DFT results

Crystal; Symmetry; System; Functional; Result
PtSn3Se8; C2/m; -1% biaxial strain in the (001) plane; rev-vdW-DF2; "longest distance from Pt to its first shell of neighbours 2.541 Å; strain normal to the (001) plane 0.505 %"
Ni3PtSi4; Pm; +0.75% biaxial strain in the (001) plane; DFT (r2SCAN); "longest distance from Pt to its first shell of neighbours 2.775 Å; strain normal to the (001) plane -0.697 %"
ordered PtGe0.5Si0.5; P2_1/m; -0.5% biaxial strain in the (001) plane; DFT (PBEsol); "longest distance from Pt to its first shell of neighbours 3.080 Å; strain normal to the (001) plane 0.538 %"
PbHgPt10Si2; Pmmm; -0.5% biaxial strain in the (100) plane; DFT (PBEsol); "longest distance from Pt to its first shell of neighbours 2.923 Å; strain normal to the (100) plane 0.641 %"